compound; space group; system; functional; remark; result
CaF2-type uranium dinitride; -; (1 1 1) face; the study of adsorption in HSE06 (starting from r²SCAN+rVV10's structures); -; hydrogen adsorption energy calculated with the HSE06 hybrid functional -1.41 eV
MoGa2; Cmcm; (0 1 0) face; the study of adsorption in HSE06 (starting from r²SCAN's structures); -; "hydrogen adsorption energy calculated with the HSE06 hybrid functional -0.31 eV; sulfur adsorption energy calculated with the HSE06 hybrid functional -1.17 eV; HSE06 adsorption energy of H relative to that of S 0.86 eV"
Ti4C3N; R-3m; (0001) face; the study of adsorption in HSE06 (starting from r²SCAN's structures); -; hydrogen adsorption energy calculated with the HSE06 hybrid functional -0.929 eV
CsTeSe3; P2_1/c; (1 0 -2) face; the study of adsorption in HSE06 (starting from r²SCAN+rVV10's structures); at this coverage; hydrogen adsorption energy calculated with the HSE06 hybrid functional 0.64 eV